Simulation summary

PBEsol gives a (110) slab of tetragonal Y₅Bi₄S in I4/m (film 6.8 angstroms in thickness) a density of states within about 0.2 eV of the Fermi level of 0.433 states/eV per atom.
HSE06 predicts that a two-dimensional crystal of rhombohedral GeAs₂Te₄ in R3̄m (thickness 1 layer) has a calculated smallest direct gap of 0.836 eV and a hole mass (harmonic mean over directions) of 0.242 m_e.
r2SCAN gives a (001) slab of tetragonal LaIr₄Ge₆ in I4̄2m (film 4.5 angstroms in thickness) a mean distance to the nearest neighbour of 2.549 Å, a distance between the film's outermost nuclei of 3.807 Å and a shortest distance between two atoms of 2.500 Å.
HSE06 gives tetragonal Ba₂GaNbO₆ in P4/mmm a calculated widest gap near the Fermi level of 1.938 eV and a calculated gap between filled and empty levels of 1.938 eV.
LDA predicts that a (101) slab of tetragonal PdAg₄Zn₅ in P4/mmm (film 12.1 angstroms in thickness) has a work function of 3.96 eV.
HSE06 gives a titanium substitutional on zirconium (Ti_Zr) (site 1 of 3) in monoclinic Zr₅Ga₂C₃ in C2/m (1 of 15 replaced) a density of states within about 0.4 eV of the Fermi level of 0.247 states/eV per atom.
PET-OMat-S (machine-learned potential) predicts that the (10-10) surface of TiCu2 in P6/mmm (10.9 Å film) has a surface energy of 2.01 J/m2.
r2SCAN gives a hafnium substitutional on calcium (Hf_Ca) in grossite (CA2) (1 of 4 replaced) a lattice constant a of 13.04 Å, a lattice constant b of 8.976 Å, a lattice constant c of 5.356 Å, a mean distance from the doped site to its 5 nearest neighbours of 2.209 Å and a change in volume per atom of -0.050 %.
r2SCAN predicts that orthorhombic Pt₂B in Fddd has a lattice constant a of 6.668 Å, a lattice constant b of 8.785 Å, a lattice constant c of 10.76 Å, a density of 16.90 g/cm³, a mean distance to the nearest neighbour of 2.165 Å and a shortest distance between two atoms of 2.165 Å.
PBEsol+DMFT gives Ag substituting for Pd (site 1 of 2) in D022 VPd3 in I4/mmm (1 in 24) a largest lasting moment of a d shell in the paramagnet of 1.081 μB and a largest instantaneous moment of a d shell of 2.204 μB.
LDA gives a palladium substitutional on silicon (Pd_Si) (site 2 of 2) in monoclinic silicon diselenide in P2₁/c (1 of 8 replaced) (remark: doubtful: it includes the strain energy of another functional's geometry) a substitution energy of 1.96 eV.
PBEsol predicts that a thin (100)-oriented layer of Au₂Ag₁₂In₅ (thickness: approx. 13 Å, indexing: ordered cell, substitution: Sn for outermost In) has a work function of 4.37 eV.